Simulation summary

According to r²SCAN+rVV10//rev-vdW-DF2, the reaction Rh(C2H4)F5* → RhF5* + C2H4* on Al/Rh-terminated RhAl(110) (remark: this method puts whole depositions too far uphill) has a ΔE of reaction with adsorbates at infinite separation of -1.39 eV.
According to r²SCAN ΔSCF on HSE06 geometries, a Zn atom (bonded to 3 O at 1.90 to 1.95 Å; 3.5 Å into the amorphous InGaZnO4 from the interface) in a stack of SiO2 on InGaZnO4 (both amorphous) (remark: atoms' shifts narrowly missed their lab check; one small model of the interface) has a zinc 2p binding energy minus its average over the interior of the amorphous InGaZnO4 layer of 0.22 eV.
According to r²SCAN+rVV10//rev-vdW-DF2, Al(N(CH3)3) adsorbed on Cu(111) (remark: the same calculation in rev-vdW-DF2 missed its lab check) has a formation energy taking Al(s), CH4(g), NH3(g) and H2(g) as the reference states of 1.80 eV.
According to ωB97M-V/SMD//B3LYP-D4, the intermediate in the aqueous oxidation of the Si-H bond of Si(GeH3)2(OH)-H (a cluster model of SiGe) by H2O2 (3 further explicit waters, etchant at 1 mol/L, multistep oxidation; at this point: adduct) has a Wiberg bond order between the central Si and the leaving H of 0.78, an IAO charge on the central Si atom of 0.83 e and an IAO charge q(H) of the leaving atom of -0.26 e.
At the DFT (LDA) level, wz-AlN with a cation-site Lu concentration of 16.7% ((0001) film, biaxial strain ε = +1%, one Al40Lu8N48 quasirandom cell, lowest-lying unconstrained +P to −P path found, 48 f.u.) (remark: not checked against measurements) shows a switching barrier Eb of 72.6 meV per formula unit.
At the DFT (r2SCAN) level, oxygen interstitial in low-density a-InGaZnO4 with a density of 5.24 g cm⁻³ (peroxo site, q = 0 geometry: d(O–Ga) = 1.86 Å, d(O–In) = 2.18 Å, d(O′–Zn) = 2.02 Å, d(O′–In) = 2.18 Å) (remark: a learned potential made the glass; not checked against measurements, and a related check on crystals missed; one site in one model) shows a transition level (0/2-) above Ev of 0.61 eV.
At the RPBE level, the asymmetric 45.0° tilt grain boundary about [110], (-2 2 7)/(-5 5 3) in bcc Mo (remark: not checked against measurements) shows a grain boundary energy of 2.01 J m⁻².
At the LAK on r²SCAN geometries level, GaN (P63mc) at a doping level of 2.7×10²¹ cm⁻³ (6.25% substitution of Ga by Mg) (periodic neutral impurities, r2SCAN lattice of the undoped host, spin-orbit coupling neglected) (remark: not checked against measurements) shows a penetration of the Fermi level into the valence band of the impurity-free host with as many holes in a uniform negative background of 0.264 eV.
According to CCSD(T)//ωB97X-D3(BJ), the gas-phase dissociative ionization e⁻ + AlH(OH)2 → AlH(OH)⁺ + OH + 2 e⁻ (remark: not checked against measurements) has a thermochemical reaction threshold ΔE(0 K) of 12.64 eV.
At the HSE06 (relaxed in HSE06) + transition-state theory with r²SCAN prefactors level, H interstitial in amorphous Ga-Zn-O (Ga:Zn = 5:1) (174-atom supercell, sample 4) (remark: a learned potential made the glass; the activation energy is too high, to judge by measurements) shows a base-10 logarithm of the defect diffusivity in cm²/s at 100 °C, Fermi energy at the conduction band edge, with trapping at charge -1 of -22.2, a base-10 logarithm of the defect diffusivity in cm²/s at 200 °C, Fermi energy at the conduction band edge, with trapping at charge -1 of -17.7, a base-10 logarithm of the defect diffusivity in cm²/s at 300 °C, Fermi energy at the conduction band edge, with trapping at charge -1 of -14.7 and a base-10 logarithm of the defect diffusivity in cm²/s at 400 °C, Fermi energy at the conduction band edge, with trapping at charge -1 of -12.7.
According to PBEsol on r²SCAN geometries, the coherent (111) twin boundary in Al1 As1 (F-43m, #216) (rotation-type twin) has a −eΔφ across the fault, going toward the cation face (φ = electrostatic potential) of 0.024 eV.
At the r²SCAN+rVV10 level, CO adsorbed on fluorinated anatase TiO2(101), with 5.2 terminal F and 5.2 bridging F per nm² (adsorbed as the whole molecule, 0.86 per square nanometre) shows a Q_Bader(adsorbate), net of 0.02 e and a vacuum energy level shift on adsorption of -0.06 eV.